Relaxed structures from a DFT study of the Sb vacancy at the Sb core of the 30° Shockley partial in AlSb (F-43m)

They can include metastable forms and reference structures, such as a clean host or a free molecule. Learned potentials proposed many of the starting structures, and made any amorphous part.

The defect in the dipole's cell (Al288Sb287, charge -1), relaxed in r2SCAN:
575
Lattice="23.3494 -21.4254 1.0394 22.1577 21.4254 -0.9375 0 0 17.4789" pbc="T T T"
Sb 13.614 10.236 -0.403
Al 16.154 11.122 -0.265
Al 31.305 11.194 -0.322
Sb 18.732 6.674 -0.217
Sb 26.321 6.672 -0.178
Al 21.263 7.555 -0.178
Al 28.835 7.574 -0.236
Sb 21.234 10.23 -0.19
Sb 28.804 10.25 -0.237
Al 23.761 11.119 -0.183
Sb 16.182 13.804 -0.233
Al 18.723 14.689 -0.153
Al 26.288 14.687 -0.178
Al 26.393 3.997 -0.12
Sb 23.766 13.792 -0.143
Sb 18.791 17.366 -0.058
Sb 26.326 17.356 -0.098
Al 24.005 0.425 0.035
Al 16.473 0.454 0.017
Al 21.333 18.269 -0.029
Al 29.27 -3.13 0.25
Al 14.023 -3.142 0.299
Sb 31.913 -7.582 0.42
Sb 34.464 -3.921 0.415
Al 34.443 -6.627 0.523
Al 11.58 -6.516 0.553
Sb 11.462 -3.789 0.627
Sb 9.129 -7.568 0.654
Al 6.69 -3.185 0.753
Al 37.025 -3.071 0.912
Sb 7.024 -0.535 0.944
Al 4.507 0.41 1.064
Sb 44.895 -0.477 1.187
Al 42.402 0.44 1.244
Sb 4.684 3.086 1.326
Sb 37.197 -0.409 1.37
Al 7.283 3.857 1.458
Sb 7.28 6.573 1.526
Al 37.582 4.086 1.619
Sb 37.619 6.751 1.658
Al 9.799 7.511 1.7
Sb 12.373 3.067 1.821
Sb 35.075 3.259 1.81
Al 32.589 7.638 1.805
Sb 32.565 10.302 1.833
Al 12.343 11.153 1.759
Al 14.956 3.964 1.943
Sb 14.896 6.65 1.863
Sb 30.1 6.685 1.939
Sb 17.424 10.225 1.933
Al 30.164 4.006 2.002
Sb 22.533 6.665 2.014
Al 17.439 7.543 1.955
Al 25.055 7.558 2.006
Sb 25.025 10.232 1.998
Al 19.96 11.115 1.992
Al 27.543 11.136 1.957
Sb 19.979 13.794 2.033
Sb 27.537 13.811 1.999
Sb 32.744 -0.461 2.116
Sb 20.077 3.105 2.06
Sb 27.659 3.102 2.067
Al 22.602 3.99 2.076
Al 22.511 14.687 2.052
Sb 22.573 17.363 2.144
Al 25.108 18.26 2.119
Sb 17.685 -0.456 2.243
Sb 25.306 -0.472 2.213
Al 20.207 0.435 2.219
Al 27.816 0.428 2.177
Al 12.955 0.516 2.231
Sb 20.412 -18.304 2.399
Al 22.939 -17.41 2.365
Sb 23.002 -14.732 2.445
Al 22.991 -6.703 2.445
Sb 22.927 -4.028 2.368
Al 17.841 -3.129 2.383
Al 25.451 -3.145 2.375
Al 17.975 -13.805 2.507
Al 25.534 -13.849 2.461
Sb 25.554 -11.169 2.485
Sb 17.976 -11.134 2.532
Al 20.495 -10.257 2.483
Al 28.091 -10.296 2.535
Sb 20.468 -7.583 2.46
Sb 28.078 -7.613 2.499
Al 15.392 -6.681 2.539
Sb 15.329 -4.008 2.47
Sb 30.565 -4.027 2.476
Al 33.09 -3.087 2.53
Al 30.607 -6.707 2.579
Al 35.056 0.717 2.616
Sb 33.17 -11.211 2.688
Al 12.908 -10.198 2.656
Sb 35.715 -7.571 2.74
Sb 12.862 -7.511 2.672
Al 10.154 -2.574 2.846
Al 7.892 -6.7 2.865
Al 38.263 -6.71 2.981
Sb 7.882 -4.035 2.956
Sb 38.323 -4.029 3.072
Al 8.608 -0.132 3.145
Al 40.888 -3.151 3.174
Sb 3.163 -0.486 3.204
Al 0.655 0.434 3.283
Sb 41.151 -0.481 3.407
Al 38.655 0.397 3.509
Sb 8.607 2.751 3.584
Sb 38.807 3.1 3.75
Sb 11.077 6.581 3.917
Al 36.358 7.647 3.851
Al 11.042 3.873 3.979
Al 33.872 4.185 4.004
Sb 33.829 6.826 3.995
Al 13.605 7.528 4.029
Sb 13.611 10.227 3.968
Al 31.309 11.153 4.043
Al 28.837 7.57 4.129
Sb 28.799 10.242 4.13
Al 16.149 11.123 4.107
Sb 16.173 13.809 4.139
Sb 16.247 3.098 4.173
Sb 31.43 3.105 4.173
Al 18.788 3.985 4.226
Al 26.39 3.991 4.245
Sb 18.721 6.66 4.155
Sb 26.324 6.666 4.188
Al 21.254 7.546 4.192
Sb 21.228 10.221 4.178
Al 23.755 11.112 4.187
Sb 23.759 13.785 4.229
Al 18.715 14.691 4.22
Al 26.279 14.679 4.203
Al 31.524 0.407 4.324
Sb 23.878 3.097 4.268
Sb 26.304 17.348 4.302
Sb 18.777 17.369 4.321
Al 21.319 18.272 4.341
Sb 21.518 -0.465 4.391
Sb 29.026 -0.472 4.404
Al 16.375 0.433 4.404
Al 24.029 0.425 4.382
Sb 24.198 -18.311 4.537
Al 26.749 -17.434 4.547
Al 21.646 -3.137 4.537
Sb 13.813 -0.495 4.547
Al 19.155 -17.407 4.599
Sb 26.803 -14.75 4.639
Al 21.739 -13.837 4.635
Sb 24.262 -7.598 4.637
Al 19.196 -6.695 4.64
Sb 19.13 -4.022 4.562
Sb 26.734 -4.044 4.581
Al 29.257 -3.136 4.625
Sb 19.218 -14.726 4.673
Al 29.352 -13.886 4.713
Sb 21.754 -11.159 4.663
Sb 29.371 -11.192 4.73
Al 24.281 -10.275 4.663
Al 16.711 -10.245 4.722
Sb 16.68 -7.576 4.702
Al 26.793 -6.721 4.667
Al 14.03 -3.174 4.658
Sb 14.191 -11.113 4.804
Al 31.903 -10.279 4.846
Sb 31.917 -7.58 4.788
Sb 11.478 -3.887 4.848
Sb 34.481 -3.919 4.779
Al 11.583 -6.601 4.859
Al 34.449 -6.627 4.888
Sb 9.123 -7.607 5.027
Al 6.658 -3.183 5.19
Al 35.112 0.718 5.231
Al 37.063 -3.104 5.259
Sb 6.973 -0.522 5.298
Al 4.464 0.421 5.38
Sb 44.859 -0.471 5.548
Al 42.352 0.44 5.634
Sb 37.424 -0.476 5.717
Sb 4.677 3.09 5.682
Al 7.276 3.868 5.709
Sb 7.276 6.583 5.841
Al 37.605 4.089 5.948
Sb 37.624 6.753 6.01
Sb 35.117 3.235 6.131
Al 9.796 7.515 6.062
Al 12.341 11.155 6.127
Sb 12.406 3.036 6.225
Sb 14.902 6.65 6.241
Al 32.583 7.634 6.209
Sb 32.564 10.292 6.218
Al 14.945 3.966 6.335
Al 30.153 4.004 6.34
Sb 30.092 6.681 6.307
Al 17.439 7.546 6.327
Sb 17.426 10.226 6.301
Al 27.531 11.104 6.33
Sb 20.082 3.102 6.426
Sb 27.65 3.098 6.435
Al 22.605 3.985 6.443
Sb 22.53 6.659 6.382
Al 25.052 7.545 6.373
Sb 25.013 10.217 6.367
Al 19.961 11.113 6.361
Sb 19.978 13.79 6.399
Sb 27.514 13.77 6.376
Al 22.507 14.687 6.421
Sb 32.959 -0.4 6.47
Sb 22.555 17.362 6.514
Al 25.078 18.274 6.498
Sb 17.735 -0.468 6.559
Sb 25.275 -0.478 6.592
Al 20.243 0.432 6.552
Al 27.774 0.424 6.572
Al 22.93 -17.409 6.73
Sb 22.922 -4.031 6.734
Al 17.856 -3.141 6.737
Al 25.444 -3.149 6.744
Sb 20.399 -18.304 6.77
Sb 22.997 -14.73 6.812
Al 25.531 -13.846 6.819
Al 20.494 -10.257 6.849
Sb 20.465 -7.584 6.827
Al 22.987 -6.705 6.813
Sb 15.352 -4.041 6.819
Sb 30.589 -4.004 6.84
Al 12.606 0.416 6.81
Al 17.979 -13.804 6.868
Sb 25.554 -11.165 6.85
Sb 17.975 -11.134 6.896
Al 28.092 -10.289 6.901
Sb 28.085 -7.603 6.867
Al 15.41 -6.712 6.895
Al 30.617 -6.69 6.945
Al 33.12 -3.051 6.887
Al 12.923 -10.255 6.999
Sb 12.894 -7.588 6.979
Sb 33.168 -11.208 7.055
Sb 35.71 -7.569 7.111
Al 7.867 -6.768 7.244
Al 10.375 -3.271 7.221
Sb 7.863 -4.118 7.344
Al 38.256 -6.706 7.36
Sb 38.303 -4.022 7.467
Sb 3.139 -0.47 7.544
Al 40.864 -3.137 7.551
Al 0.642 0.442 7.624
Al 7.996 0.427 7.612
Sb 41.057 -0.457 7.809
Sb 10.37 -0.679 7.896
Al 38.553 0.482 7.958
Sb 8.472 3.064 7.984
Sb 38.784 3.161 8.135
Al 36.364 7.616 8.219
Al 11.055 3.899 8.335
Al 33.87 4.054 8.348
Sb 11.068 6.603 8.288
Sb 13.611 10.236 8.337
Sb 33.855 6.725 8.354
Al 13.603 7.54 8.397
Al 31.296 11.136 8.419
Sb 16.285 3.101 8.539
Sb 31.393 3.126 8.533
Sb 18.735 6.673 8.524
Al 28.829 7.547 8.503
Sb 21.231 10.228 8.549
Sb 28.792 10.217 8.503
Al 16.152 11.121 8.475
Sb 16.178 13.803 8.505
Al 31.605 0.462 8.614
Sb 23.878 3.092 8.64
Al 18.807 4.001 8.595
Al 26.39 3.986 8.617
Sb 26.314 6.658 8.559
Al 21.264 7.554 8.561
Al 23.757 11.115 8.557
Sb 23.754 13.789 8.6
Al 18.717 14.69 8.585
Al 26.274 14.682 8.572
Sb 29.095 -0.464 8.74
Sb 18.776 17.367 8.679
Sb 26.3 17.354 8.662
Al 21.312 18.273 8.71
Sb 14.108 -0.505 8.84
Sb 21.503 -0.468 8.763
Al 16.562 0.441 8.764
Al 24.011 0.419 8.759
Sb 24.193 -18.306 8.899
Al 26.741 -17.418 8.907
Sb 19.131 -4.027 8.931
Sb 26.738 -4.035 8.949
Al 21.644 -3.139 8.906
Al 19.15 -17.395 8.973
Sb 19.211 -14.715 9.046
Sb 26.798 -14.74 9.001
Al 21.735 -13.831 9.004
Sb 21.751 -11.152 9.034
Al 24.28 -10.271 9.03
Sb 24.261 -7.593 9.006
Al 19.194 -6.701 9.01
Al 26.794 -6.714 9.035
Al 14.125 -3.186 9.032
Al 29.266 -3.132 8.987
Al 29.354 -13.9 9.062
Sb 29.372 -11.201 9.09
Al 16.708 -10.262 9.093
Sb 16.68 -7.591 9.074
Sb 14.19 -11.141 9.174
Al 31.9 -10.277 9.213
Sb 31.912 -7.578 9.157
Al 11.682 -6.866 9.244
Sb 34.464 -3.917 9.153
Al 34.443 -6.624 9.26
Sb 11.698 -4.243 9.272
Sb 9.135 -7.639 9.4
Al 6.65 -3.156 9.541
Al 37.027 -3.067 9.649
Sb 6.72 -0.473 9.755
Al 4.268 0.457 9.805
Sb 44.875 -0.471 9.897
Al 42.386 0.445 9.967
Sb 37.205 -0.405 10.108
Sb 4.618 3.119 10.071
Al 7.195 3.966 10.164
Sb 7.249 6.652 10.246
Al 37.58 4.096 10.362
Sb 37.611 6.765 10.407
Al 9.793 7.532 10.438
Al 32.588 7.611 10.546
Al 12.343 11.163 10.496
Sb 12.451 3.057 10.562
Sb 35.075 3.261 10.552
Sb 14.917 6.672 10.602
Sb 32.572 10.266 10.574
Al 14.974 3.993 10.686
Al 30.161 3.993 10.743
Sb 30.096 6.668 10.68
Al 17.451 7.561 10.695
Al 25.055 7.551 10.745
Sb 17.431 10.238 10.673
Sb 25.017 10.222 10.737
Al 19.964 11.122 10.732
Al 27.536 11.111 10.696
Sb 27.527 13.779 10.735
Sb 20.093 3.107 10.797
Sb 27.655 3.094 10.807
Al 22.611 3.992 10.814
Sb 22.535 6.664 10.753
Sb 19.973 13.798 10.772
Al 22.501 14.689 10.793
Sb 10.446 -0.687 10.866
Sb 32.746 -0.458 10.857
Al 27.808 0.421 10.916
Sb 22.544 17.363 10.885
Al 25.066 18.27 10.864
Sb 17.789 -0.466 10.971
Sb 25.296 -0.476 10.952
Al 12.843 0.428 10.982
Al 20.276 0.438 10.951
Sb 20.403 -18.3 11.133
Al 22.928 -17.401 11.095
Sb 22.919 -4.028 11.109
Al 17.887 -3.139 11.122
Al 25.445 -3.149 11.115
Sb 22.996 -14.724 11.179
Al 17.972 -13.803 11.249
Al 25.529 -13.842 11.188
Sb 25.55 -11.163 11.218
Al 20.49 -10.256 11.224
Sb 20.46 -7.581 11.204
Sb 28.076 -7.612 11.234
Al 22.985 -6.704 11.185
Sb 15.394 -4.05 11.213
Sb 30.563 -4.024 11.215
Sb 17.968 -11.132 11.278
Al 28.089 -10.296 11.264
Al 15.429 -6.721 11.276
Al 30.605 -6.704 11.317
Al 33.09 -3.084 11.269
Sb 33.167 -11.194 11.425
Al 12.947 -10.318 11.404
Sb 12.944 -7.672 11.424
Al 10.419 -3.31 11.418
Al 35.062 0.718 11.358
Sb 35.715 -7.564 11.478
Al 7.88 -6.751 11.599
Al 38.264 -6.706 11.719
Sb 7.888 -4.091 11.678
Sb 38.322 -4.025 11.812
Al 40.884 -3.145 11.915
Al 8.168 0.38 11.899
Sb 3.024 -0.473 11.964
Al 0.552 0.449 12.031
Sb 41.162 -0.475 12.149
Al 38.663 0.401 12.25
Sb 8.517 3.034 12.333
Sb 38.806 3.107 12.493
Sb 11.08 6.604 12.646
Al 36.36 7.647 12.622
Al 11.085 3.897 12.679
Al 33.872 4.183 12.749
Sb 33.829 6.824 12.744
Sb 13.614 10.243 12.706
Al 13.611 7.548 12.759
Al 16.153 11.132 12.846
Al 31.31 11.133 12.777
Sb 16.285 3.11 12.901
Sb 31.43 3.104 12.917
Sb 18.738 6.676 12.893
Sb 26.322 6.662 12.929
Al 21.266 7.557 12.931
Al 28.836 7.561 12.869
Sb 21.235 10.231 12.918
Sb 28.799 10.229 12.869
Al 23.76 11.119 12.926
Sb 16.174 13.816 12.879
Al 26.282 14.687 12.932
Sb 23.879 3.096 13.011
Al 18.808 4.002 12.961
Al 26.39 3.988 12.986
Sb 23.762 13.792 12.964
Al 18.715 14.696 12.962
Sb 26.321 17.359 13.011
Sb 29.021 -0.472 13.146
Al 16.511 0.445 13.122
Al 24.035 0.423 13.132
Al 31.522 0.406 13.066
Sb 18.772 17.373 13.064
Al 21.311 18.276 13.089
Sb 14.042 -0.478 13.201
Sb 21.528 -0.464 13.153
Sb 24.162 -18.3 13.278
Al 19.154 -17.403 13.341
Al 26.704 -17.4 13.296
Sb 19.134 -4.021 13.327
Sb 26.73 -4.046 13.323
Al 21.649 -3.136 13.288
Sb 19.217 -14.722 13.416
Sb 26.785 -14.724 13.381
Al 21.74 -13.835 13.378
Sb 21.752 -11.156 13.406
Al 24.281 -10.276 13.405
Sb 24.259 -7.598 13.379
Al 19.196 -6.694 13.394
Al 26.792 -6.725 13.409
Al 14.11 -3.155 13.379
Al 29.254 -3.137 13.366
Al 29.332 -13.858 13.459
Sb 29.365 -11.171 13.471
Al 16.709 -10.244 13.478
Sb 16.679 -7.575 13.471
Sb 31.916 -7.573 13.528
Sb 34.482 -3.916 13.519
Sb 14.191 -11.114 13.609
Al 31.902 -10.27 13.587
Al 11.669 -6.772 13.6
Al 34.45 -6.623 13.628
Sb 11.653 -4.127 13.612
Sb 9.147 -7.634 13.752
Al 6.675 -3.146 13.89
Al 37.065 -3.103 14.001
Sb 6.785 -0.466 14.042
Al 35.117 0.717 13.974
Al 4.318 0.45 14.128
Sb 44.849 -0.468 14.332
Al 42.346 0.439 14.395
Sb 4.629 3.114 14.422
Sb 37.431 -0.475 14.458
Al 7.209 3.947 14.505
Sb 7.256 6.638 14.604
Al 37.608 4.089 14.699
Sb 37.627 6.753 14.773
Al 9.797 7.524 14.797
Sb 10.299 -0.61 14.896
Sb 12.451 3.063 14.916
Sb 35.119 3.234 14.876
Al 12.343 11.16 14.866
Al 14.967 3.998 15.044
Sb 14.918 6.676 14.968
Al 32.584 7.647 14.955
Sb 17.435 10.24 15.039
Sb 32.564 10.308 14.968
Al 30.153 4.01 15.083
Sb 22.535 6.665 15.123
Sb 30.094 6.688 15.052
Al 17.452 7.563 15.061
Al 25.056 7.553 15.113
Sb 25.02 10.225 15.106
Al 19.969 11.123 15.1
Al 27.538 11.118 15.063
Sb 19.986 13.798 15.139
Sb 27.53 13.785 15.099
Sb 32.961 -0.399 15.21
Sb 20.086 3.108 15.169
Sb 27.651 3.102 15.178
Al 22.608 3.991 15.186
Al 22.515 14.692 15.16
Sb 22.572 17.367 15.247
Al 25.101 18.275 15.22
Sb 17.748 -0.457 15.336
Sb 25.274 -0.476 15.345
Al 12.657 0.41 15.298
Al 20.252 0.438 15.322
Al 27.773 0.427 15.318
Sb 20.394 -18.303 15.515
Al 22.923 -17.405 15.484
Sb 22.922 -4.029 15.486
Al 17.849 -3.129 15.503
Al 25.445 -3.148 15.489
Sb 22.997 -14.727 15.558
Al 17.981 -13.801 15.617
Al 25.53 -13.843 15.576
Sb 25.555 -11.163 15.596
Al 20.495 -10.255 15.597
Sb 20.465 -7.582 15.579
Sb 28.087 -7.605 15.612
Al 22.988 -6.704 15.559
Sb 15.337 -4.012 15.598
Sb 30.588 -4.004 15.581
Al 33.12 -3.051 15.628
Sb 17.975 -11.13 15.65
Al 28.095 -10.291 15.654
Al 15.395 -6.683 15.655
Al 30.618 -6.69 15.688
Sb 33.169 -11.201 15.794
Al 12.912 -10.202 15.805
Sb 12.87 -7.52 15.849
Al 10.38 -3.099 15.754
Sb 35.711 -7.566 15.852
Al 7.882 -6.74 15.945
Sb 7.91 -4.092 16.017
Al 38.257 -6.704 16.102
Sb 38.305 -4.021 16.21
Al 8.235 0.373 16.202
Al 40.866 -3.139 16.298
Sb 3.167 -0.474 16.352
Al 0.665 0.437 16.408
Sb 41.06 -0.461 16.569
Al 38.555 0.474 16.707
Sb 8.496 3.029 16.691
Sb 38.789 3.151 16.878
Al 11.049 3.9 16.998
Sb 11.076 6.603 17.019
Al 36.36 7.636 16.975
Al 33.871 4.062 17.089
Sb 33.855 6.735 17.098
Al 13.608 7.54 17.125
Sb 16.269 3.113 17.266
Sb 31.396 3.131 17.274
Al 18.8 4.001 17.333
Al 31.608 0.466 17.353
Sb 23.879 3.099 17.383
Sb 13.962 -0.477 17.506
Sb 21.493 -0.462 17.532
Sb 29.1 -0.461 17.481
Sb 24.199 -18.307 17.649
Al 19.153 -17.399 17.72
Al 26.747 -17.423 17.672
Sb 24.267 -7.594 17.749
Sb 19.124 -4.019 17.69
Sb 26.743 -4.035 17.691
Al 21.64 -3.135 17.656
Sb 19.217 -14.719 17.788
Sb 26.803 -14.744 17.757
Al 29.359 -13.908 17.846
Al 21.74 -13.833 17.751
Sb 21.757 -11.155 17.776
Al 24.284 -10.272 17.777
Al 16.703 -10.242 17.842
Sb 16.668 -7.57 17.83
Al 19.188 -6.693 17.761
Al 26.798 -6.713 17.778
Sb 29.375 -11.208 17.85
Sb 14.183 -11.114 17.952
Al 31.903 -10.282 17.958
